- hydroxylated bixbyite In2O3(111), with 3.4 bridging OH per nm², reaction O-H* + Sn(tBu)(NMe2)3 → O-Sn(tBu)(NMe2)2* + HNMe2 (first ligand exchange), 1.78 nm² cell: HSE06-D3(BJ)//r²SCAN+rVV10 (remark: r2SCAN+rVV10 missed its lab check on barriers; the path ends above the lowest product, and the step's own rise may be far lower) overall energy barrier including desorption (largest rise from any state to a later one) 0.69 eV
- P42/nmc tetragonal Hf0.5Zr0.5O2, Tm on 12.5% of cation sites, compensating O vacancies on 3.12% of O sites, no applied stress, one SQS realization with cell contents Hf14Zr14Tm4O62: DFT-HSE06 (remark: the same calculation in r2SCAN+rVV10 missed its lab check; the tetragonal cell is distorted, and is tetragonal only on average) εr^S (static, mean) 31.8, lowest eigenvalue of the clamped static dielectric tensor 23.6, intermediate principal value of the clamped static dielectric tensor 35.2, maximum principal static dielectric constant, strain-clamped 36.5